Calculated properties

tetragonal V₂MnO₄ (#88), (1 1 0) face, outermost layer a half layer of Mn, subsurface 2 O, from the bulk band edges by r²SCAN+U → CBM depth below vacuum 2.63 eV
Si2BP (I-42d), (101) surface, ending in Si over P, from the bulk band edges by HSE06 hybrid DFT → CBM depth below vacuum 4.12 eV
tetragonal TlS (#140), (1 0 0) face, outermost layer S, subsurface 2 Tl, from the bulk band edges by HSE06 hybrid DFT → CBM depth below vacuum 4.70 eV
Zn₄RhSc (#216), (1 1 0) face, outermost layer 2 Zn, subsurface ScRhZn₂, from the bulk band edges by HSE06 hybrid DFT → CBM depth below vacuum 3.09 eV
ordered Sn₀.₂₅Ge₀.₇₅O₂ (#71), (0 1 1) face, outermost layer 2 O, subsurface 2 Ge, from the bulk band edges by r2SCAN meta-GGA → CBM depth below vacuum 6.38 eV
Fe₂SrOS₂ (#59), (0 3 1) face, outermost layer a half layer of O, subsurface 2 S, from the bulk band edges by HSE06 hybrid DFT → CBM depth below vacuum 3.46 eV
PdCuBiS₃ (#19), (0 0 1) face, outermost layer Cu, subsurface 2 S, from the bulk band edges by HSE06 hybrid DFT → CBM depth below vacuum 4.39 eV
WInLaO₆ (#163), (10-12) face, outermost layer O, subsurface 2 O, from the bulk band edges by HSE06 hybrid DFT → CBM depth below vacuum 3.75 eV
SbO₅S (#2), (0 0 1) face, outermost layer a half layer of Sb, subsurface O, from the bulk band edges by r2SCAN meta-GGA → CBM depth below vacuum 4.50 eV
BeZn₃Te₄ (#215), (2 1 0) face, outermost layer Be (out of ZnBe), subsurface Te, a half layer of Zn and Te, from the bulk band edges by r²SCAN+rVV10 → CBM depth below vacuum 2.88 eV
Sb₂AsSe₂ (#12), (2 0 -1) face, outermost layer Sb, subsurface SbAsSe, from the bulk band edges by r²SCAN+rVV10 → CBM depth below vacuum 4.25 eV
catamarcaite Cu₆GeWS₈, (10-10) face, outermost layer a half layer of Cu₄S₄, subsurface CuWS₂, from the bulk band edges by HSE06 hybrid DFT → CBM depth below vacuum 3.28 eV
beta-TiLi₂O₃ (#15), (0 0 1) face, outermost layer a half layer of Li, subsurface 3 O, from the bulk band edges by r2SCAN meta-GGA → CBM depth below vacuum 0.74 eV
hexagonal BiNa₃ (#194), (10-10) face, outermost layer a half layer of Na, subsurface Na₂Bi, from the bulk band edges by r²SCAN+rVV10 → CBM depth below vacuum 2.61 eV
C₂₆H₃₆Cd₂N₂S₆ (#2), (0 1 0) face, outermost layer 2 H, subsurface H, from the bulk band edges by HSE06 hybrid DFT → CBM depth below vacuum 1.13 eV
ZrBa₄O₆ (#167), (01-12) face, outermost layer a half layer of Ba, subsurface O, from the bulk band edges by HSE06 hybrid DFT → CBM depth below vacuum -1.37 eV
triclinic NbS₃, (1 0 0) face, outermost layer S, subsurface S and Nb, from the bulk band edges by HSE06 hybrid DFT → CBM depth below vacuum 3.99 eV
Na2LiAlF6 (P21/c), (010) surface, ending in F over F, from the bulk band edges by r2SCAN meta-GGA → CBM depth below vacuum 1.21 eV
La₂LiHO₃ (#71), (0 1 1) face, outermost layer LiH, subsurface O, from the bulk band edges by HSE06 hybrid DFT → CBM depth below vacuum 2.62 eV
Pr₂O₂Se (#164), (0001) face, outermost layer O, subsurface Pr, from the bulk band edges by HSE06 hybrid DFT (remark: 4f levels left out) → CBM depth below vacuum 1.84 eV
TaBiO₄ (#52), (1 0 1) face, outermost layer Bi, subsurface O, from the bulk band edges by HSE06 hybrid DFT → CBM depth below vacuum 2.00 eV
NbFeO₄ (#12), (1 0 0) face, outermost layer O, subsurface Nb, from the bulk band edges by r²SCAN+U → CBM depth below vacuum 6.77 eV
TaLaO₄ (#36), (1 1 0) face, outermost layer O, subsurface La, from the bulk band edges by HSE06 hybrid DFT → CBM depth below vacuum 1.76 eV
In₅Bi₃S₁₂ (#12), (2 0 -1) face, outermost layer a half layer of In, subsurface 2 S, from the bulk band edges by HSE06 hybrid DFT → CBM depth below vacuum 5.04 eV
Rb₄P₂S₆·6H₂O (#14), (1 0 0) face, outermost layer a half layer of H, subsurface H, O, H, O, H, a half layer of H and Rb, from the bulk band edges by HSE06 hybrid DFT → CBM depth below vacuum 0.42 eV
GaCsTe₂ (#15), (1 1 -1) face, outermost layer Cs, subsurface Te and Cs₂Te₂, from the bulk band edges by r²SCAN+rVV10 → CBM depth below vacuum 2.78 eV
ZnBeSi₂P₄ (#82), (1 0 1) face, outermost layer a half layer of Zn, subsurface P, from the bulk band edges by r2SCAN meta-GGA → CBM depth below vacuum 3.96 eV
AgGaTeS (I212121), (101) surface, ending in Te over Ga, from the bulk band edges by HSE06 hybrid DFT → CBM depth below vacuum 4.24 eV
GaBiSr₂O₆ (#87), (0 0 1) face, outermost layer BiGaO₄, subsurface Sr₂O₂, from the bulk band edges by r2SCAN meta-GGA → CBM depth below vacuum 5.26 eV
HgCu₂SiSe₄ (#121), (1 1 2) face, outermost layer 2 Se, subsurface Se, from the bulk band edges by r2SCAN meta-GGA → CBM depth below vacuum 5.00 eV
GaInZn₄O₇ (#194), (11-20) face, outermost layer GaInZn4O7, subsurface GaInZn4O7, from the bulk band edges by HSE06 hybrid DFT → CBM depth below vacuum 4.10 eV
Ag2CdSiS4 (Pmn21), (120) surface, ending in Ag over S, Cd (out of CdS), S (out of CdS) and S, from the bulk band edges by HSE06 hybrid DFT → CBM depth below vacuum 3.81 eV